First-principles data

| compound | symmetry | system | functional | remark | E_vac − EF [eV] | experiment |
|---|---|---|---|---|---|---|
| Pt (4 0 1) surface | Fm-3m, no. 225 | non-reconstructed, misoriented from the (100) plane | RPBE on rescaled PBEsol geometries | not checked against measurements | 5.3 | Pt (Fm-3m): work function 5.32 eV (Richardson plot, thermionic emission) |